At the r2SCAN, from the optical spectrum level, rhombohedral Cu3LiS8 (space group R-3, #148) shows a free-carrier plasma frequency ωp of 3.70 eV. According to r2SCAN, from the optical spectrum, cubic Sc4Ca3O8 (space group P4_332, #212) has a free-carrier plasma frequency ωp of 2.81 eV. According to r2SCAN, from the optical spectrum, rhombohedral TaHfCN (space group R-3m, #166) has a free-carrier plasma frequency ωp of 6.92 eV. According to r2SCAN, from the optical spectrum, hexagonal AlSc4O3 (space group P6_3/mmc, #194) has a free-carrier plasma frequency ωp of 3.09 eV. According to PBEsol, from the optical spectrum, orthorhombic Mo3O7F2 (space group Amm2, #38) (wavelength: 555, thickness: 200) has a free-carrier plasma frequency ωp of 3.66 eV. At the r2SCAN+rVV10, from the optical spectrum level, NaMg2Bi2 (space group C2/m) (wavelength: 633, thickness: 10) shows a free-carrier plasma frequency ωp of 4.08 eV. At the r2SCAN, from the optical spectrum level, Li3Au2Sn2 (space group P-4m2) shows a free-carrier plasma frequency ωp of 6.69 eV. At the r2SCAN+rVV10, from the optical spectrum level, rhombohedral Sn2LaBaO6 (space group R32, #155) shows a free-carrier plasma frequency ωp of 3.39 eV. According to r2SCAN, from the optical spectrum, monoclinic SnY3Se2 (space group C2/c, #15) has a free-carrier plasma frequency ωp of 3.68 eV. At the r2SCAN, from the optical spectrum level, trigonal Cr4Na7O8 (space group P-3m1, #164) (wavelength: 633, thickness: 10) shows a free-carrier plasma frequency ωp of 3.26 eV. At the r2SCAN+rVV10, from the optical spectrum level, rhombohedral Ti4Ge2N7 (space group R-3m, #166) shows a free-carrier plasma frequency ωp of 3.86 eV. At the r2SCAN+rVV10, from the optical spectrum level, hexagonal Hf3GaN2 (space group P6_3/mmc, #194) shows a free-carrier plasma frequency ωp of 3.20 eV.